First-principles data

We ran DFT-r2SCAN on V2Si (Pnma) (no spin) and found that its V/N is 13 Å3/atom.
We ran r²SCAN+rVV10 on the $\mathrm{Ne_{i}}$ defect in HgBiAs (P3m1, No. 156) and found that its volume change on inserting one Ne atom is 78.1 Å^3 and its total magnetic moment of the cell with one extra Ne atom relative to the pristine cell is 0.00 μB.
We ran DFT-r2SCAN on the (110) facet of HfCu$_{2}$ (I4/mmm, No. 139) and found that its WF is 4.3 eV.
When the (0001) surface of PrCrGe3 (P63/mmc) is calculated with DFT-r2SCAN, the WF is 3.9 eV.